Calculated properties

[DFT (r2SCAN)] LaInTeO6 (P-31c): √⟨u²⟩ per Cartesian component for La at 298 K = 0.080 angstrom, √⟨u²⟩ per Cartesian component for In at 298 K = 0.077 angstrom, √⟨u²⟩ per Cartesian component for Te at 298 K = 0.064 angstrom, √⟨u²⟩ per Cartesian component for O at 298 K = 0.092 angstrom